DFT results

Calculations on the reaction Si-H* + SiH3Me → Si-SiH2Me* + H2 (ligand exchange on a hydrogen-ended surface) on H-terminated Si(100)-(2×1) with one H per dimer atom (1.18 nm² supercell) with HSE06-D3(BJ)//r2SCAN+rVV10 (remark: its k-points omit Γ, so the gap may be too wide) yield a slab LUMO energy relative to vacuum after the reaction step (any gaseous product removed) of -3.23 eV. With HSE06-D3(BJ)//r2SCAN+rVV10, we obtain for the etch step (*Ge)SiI3 + HF(g) → *GeH + SiI3F(g) (HF breaking the last Si-Ge back bond) on slab of Ge(111) whose top-layer atoms are each capped with one H (1.25 nm² surface cell) (remark: its k-points omit Γ, so the gap may be too wide) a lowest unoccupied energy level of the slab relative to vacuum after the reaction step and removal of any gaseous product of -3.05 eV.